| Crystal | System | Theory | Remark | Bader charge of Si (ground state) [e] | Bader charge of Si (with the core hole, counting its charge) [e] | Adsorbate's gain of Bader electrons with the core hole (which overstates the charge transfer) |
|---|---|---|---|---|---|---|
| α-cristobalite SiO2(101) with 4.9 single silanols per nm² | Si atom (in C4H13N2Si; bonded to H and 2 N, and to O of the surface) of the adsorbed product of the step O-H* + SiH(NMe2)3 → O-SiH(NMe2)2* + HNMe2, coverage 0.61 per nm² | r2SCAN on r2SCAN+rVV10 geometries | the product may have lower forms | 3.01 | 2.86 | 0.21 |
| Si(100)-(2×1), with one H on each dimer atom | Si atom (in SiH3; bonded to 3 H, and to Si of the surface) of the adsorbed product of the step Si-H* + SiH3(NiPr2) → Si-SiH3* + HNiPr2, coverage 0.85 per nm² | r2SCAN on r2SCAN+rVV10 geometries | the product may have lower forms | 1.93 | 0.83 | 0.87 |